With DFT-r2SCAN, we obtain for a La-on-Sr substitution in SrB6 (space group Pm-3m) (1 out of 8) a substitution energy E_sub of -0.95 eV.
With DFT-r2SCAN, we obtain for a Zr-on-Hf substitution in HfNbC2 (space group Pmmm) (+0.8% equibiaxial strain in (100) ∥ cubic {110}, replacing 1 in every 8) (remark: doubtful: it includes the strain energy of another functional's geometry) a substitution energy E_sub of 0.24 eV.
With DFT (LDA), we obtain for a Bi-on-Ge substitution (site 1 of 2) in ordered Si0.5Ge0.5 (space group P6_3mc) (1 out of 16) (remark: doubtful: it includes the strain energy of another functional's geometry) a substitution energy E_sub of 1.47 eV.
With DFT-r2SCAN, we obtain for a P-on-C substitution in CaC2-II (1 out of 16) a substitution energy E_sub of 1.24 eV.